Q: What does r2SCAN+rVV10 give for the reaction O-[C6H11]* + Ru(EtCp)2 → O-Ru(EtCp)* + [C6H11]EtCp (Ru(EtCp)2 = bis(ethylcyclopentadienyl)ruthenium) at a full inhibitor layer of 3-hexyne (bound by hexyne + H* → C6H11*; 3.1 per nm²) on TiN(111) surface with a full O monolayer at bulk-continuation N sites, one in three O present as O-H (cell footprint 1.62 nm²) (remark: not checked against measurements; from a constrained structure, not a true saddle; other bonds change too)?
A: The transition-state energy (relative to the separated reactants) is 6.26 eV and the activation barrier (from the adsorbed state) is 6.90 eV.

Task: estimate the optB88-vdW//r2SCAN+rVV10 result for the reaction HfCp(NMe2)3 → Hf(C5H5)(NMe2)2* + NMe2* (HfCp(NMe2)3 = (cyclopentadienyl)tris(dimethylamido)hafnium) at a full inhibitor layer of octylphosphonic acid (bound by OctPO3H2 → PC8H18O3* + ½ H2; 5.4 per nm²), less one molecule per cell, on clean Cu(111) (cell footprint 1.48 nm²) (remark: not checked against measurements; a surface atom is drawn up, over an unknown barrier; from a constrained structure, not a true saddle; the inhibitors move aside, over an unknown barrier; the reference layer relaxed to a lower form).
Answer: transition-state energy (relative to the separated reactants) 3.70 eV, activation barrier (from the adsorbed state) 4.52 eV and shift of the transition-state energy by the inhibitor (inhibited less uninhibited surface, each at its best site) 4.10 eV

Q: What does rev-vdW-DF2//r2SCAN+rVV10 give for the reaction O-[C2H6ClSi]* + HfCl4 → O-HfCl3* + [C2H6ClSi]Cl at a full inhibitor layer of dichlorodimethylsilane (bound by SiMe2Cl2 + H* → SiC2H6Cl* + HCl; 3.3 per nm²) on OH-terminated amorphous HfO2 (6.7 OH nm⁻²) (cell footprint 1.19 nm²) (remark: not checked against measurements; from a constrained structure, not a true saddle; one patch of a glass that a learned potential made)?
A: The transition-state energy (relative to the separated reactants) is 1.73 eV and the activation barrier (from the adsorbed state) is 2.29 eV.

Task: estimate the optB88-vdW//r2SCAN+rVV10 result for the reaction O-H* + HfCl4 → O-HfCl3* + HCl at a full inhibitor layer of phenylphosphonic acid (bound by PhPO3H2 + OH* → PC6H6O3* + H2O; 3.4 per nm²), less one molecule per cell, on OH-terminated amorphous SiO2 (4.1 OH nm⁻²) (cell footprint 1.45 nm²) (remark: not checked against measurements; one patch of a glass that a learned potential made; the slab has a lower form).
Answer: transition-state energy (relative to the separated reactants) -0.32 eV, activation barrier (from the adsorbed state) 1.63 eV, shift of the transition-state energy by the inhibitor (inhibited less uninhibited surface, each at its best site) 0.37 eV, reaction energy (from the separated reactants to the adsorbed products) -0.39 eV and reaction energy (from the separated reactants to the separated products) -0.61 eV